Q: What does r²SCAN+rVV10 give for trigonal KSc₂₇As₂₄Te₆ (P31m)?
A: The formation energy is -1.54 eV/atom.

Q: What does r2SCAN give for Ti2Fe2Os2AlSb (P-4m2)?
A: The formation energy is -0.36 eV/atom.

Task: estimate the r2SCAN result for the (102) tetragonal KCu₄Se₃ surface (P4/mmm) (slab: large).
Answer: adsorption energy of CO by r2SCAN -0.60 eV

Task: estimate the r2SCAN result for cubic NaSnSbO₃ (P2₁3).
Answer: density 4.31 g/cm³ and cohesive energy 3.97 eV/atom

Task: estimate the r²SCANh result for monoclinic MgCdAuI₅ (C2/m).
Answer: computed least direct gap 2.81 eV, density 5.25 g/cm³ and energy above competing phases 31 meV/atom

Task: estimate the r2SCAN result for BaNi30N6 (Cmmm) (remark: the magnetic order is undecided).
Answer: magnetic moment 0.34 μB/atom

Task: estimate the r2SCAN result for the (111) surface of CoPdPt2 (P4/mmm) (slab: large).
Answer: adsorption energy of O by r2SCAN 0.65 eV

Q: What does HSE06+D3 give for orthorhombic BaCu₂TeSe (Pnma)?
A: The computed band gap is 1.33 eV.

Task: estimate the r2SCAN result for the (100) surface of Zr2IrPtAuHg (Amm2).
Answer: surface energy 1.26 J/m2

Task: estimate the r2SCAN result for HfZnGaAl (Pmmm).
Answer: volume 16.2 Å³/atom

Q: What does r2SCAN give for MnIrAl2 (I4/mmm)?
A: The volume is 13.7 Å³/atom.

Task: estimate the r²SCAN+U result for the O self-interstitial (Oᵢ) in rhombohedral CsNi₃FeO₈ (R3̄m) (remark: may include the filling of a band).
Answer: binding energy of one added O atom -0.26 eV

Q: What does r²SCAN+rVV10 give for CuAu-type In₀.₅Ga₀.₅As?
A: The density is 5.51 g/cm³, the energy above competing phases is 23 meV/atom and the cohesive energy is 3.33 eV/atom.

Q: What does r2SCAN give for triclinic Ti₂TaNb₂O₇(PO₄)₃ (P1)?
A: The formation energy is -2.82 eV/atom.

Task: estimate the r²SCAN+rVV10 result for the (101̄0) hexagonal Ca₃Sc₈In₃S₁₆ surface (P6₃/mmc).
Answer: work function 3.73 eV

Q: What does r²SCAN+U+rVV10 give for tetragonal strontium peroxide (I4/mmm)?
A: The computed least direct gap is 3.41 eV.

Task: estimate the HSE06 result for palmierite-type Ba₃Nb₂O₈.
Answer: computed band gap 6.14 eV

Q: What does r2SCAN give for the (0001) hexagonal TaSi₂P₄ surface (P6₃/mmc)?
A: The surface energy is 0.04 J/m2.

Task: estimate the r2SCAN result for a neutral S vacancy (V_S) in trigonal Na₂Ba₃HgAs₂S₂ (P3̄m1).
Answer: change of the net moment by a vacancy 0.87 μB

Q: What does r²SCAN+rVV10 give for tetragonal LiCuZnSnS₄ (I4̄)?
A: The density is 3.95 g/cm³ and the cohesive energy is 3.70 eV/atom.

Task: estimate the r2SCAN result for VRh4Cu3 (C2/m).
Answer: bulk modulus 218 GPa

Q: What does r2SCAN give for tetragonal Fe₇Cu₆Si₃ (P4/mmm) (remark: the magnetic order is undecided)?
A: The magnetic moment is 0.00 μB/atom.

Q: What does r²SCAN+rVV10 give for triclinic NbTeSI₂ (P1̄)?
A: The magnetic moment is 0.00 μB/atom.

Task: estimate the r2SCAN result for monoclinic Y₃Ni (C2/m).
Answer: formation energy -0.19 eV/atom